r2SCAN meta-GGA predicts that a (110) film of CoSi2 (about 9 Å thick, with W for the outermost Si) has a magnetic moment per atom of 0.22 μB per atom. DFT-LDA gives AlSb in P3m1, trigonal a calculated largest eigenvalue gap in the neighborhood of the Fermi level of 0.995 eV and a calculated E_LUMO − E_HOMO of 0.995 eV. Experimentally, AlSb (phase not stated) has a band gap of 1.6 eV (indirect, approximate absorption edge, optical absorption). HSEsol predicts that a neutral vacant Se site (Va_Se) in Hf₂S₃Se in P3m1, trigonal (24 atoms/cell) (remark: doubtful: the moment doesn't fit the electron count, so bands are partly filled on this k-mesh) has a calculated largest eigenvalue gap in the neighborhood of the Fermi level of 0.523 eV, a calculated E_LUMO − E_HOMO of 0.000 eV, a M_tot per cell of 1.5 μ_B and a largest on-site spin moment of 0.203 μ_B. DFT (PBEsol) predicts that CeZr₃O₈ in Pm3̄m, cubic has a formation enthalpy of -3.45 eV/atom. r2SCAN meta-GGA gives SnGe in Pmma, orthorhombic (remark: doubtful) an average DOS within approximately ±0.2 eV of the Fermi level of 0.071 states/eV per atom. MACE-MPA-0 (machine-learned potential) predicts that Zr3VC2N2 in C2/m has an atomic volume of 11.6 Å³/atom. DFT (PBEsol) gives a neutral Ge vacancy (site 3 of 7) in SnGe7 in P3m1 (32-atom cell) a mean outward displacement of first-shell atoms from the defect site of -0.275 Å and a largest displacement of a host atom of 0.521 Å. DFT (PBEsol) predicts that the (112̄0) Ba₂AgAuBi₂ surface in P6̄m2, hexagonal (thickness t = 5.0 Å) (remark: doubtful: it includes the strain energy of another functional's geometry) has a γ_surf of 0.69 J/m².